DFT results

## CsInP₂S₇ (space group C2)
r2SCAN+rVV10 results
distance to the next valence band: 0.21 eV

## BaSi4O9 (space group P321)
r2SCAN results
distance to the next valence band: 0.00 eV

## LiGeBr₃ (space group R3c)
r2SCAN+rVV10 results
distance to the next valence band: 0.66 eV

## ordered CsIn₀.₅Al₀.₅Cl₃ (space group Fm-3m)
r2SCAN+rVV10 results
distance to the next valence band: 1.56 eV

## CaZn₂(AsO₄)₂ (space group P-1)
r2SCAN results
distance to the next valence band: 0.01 eV

## Al2GeS4 (space group C2/m)
r2SCAN results
distance to the next valence band: 1.63 eV

## Rb₂ZnSbH (space group P2₁/m)
r2SCAN+rVV10 results
distance to the next valence band: 0.00 eV

## Rb₂Ca₂BiP (space group P4mm)
r2SCAN+rVV10 results
distance to the next valence band: 0.00 eV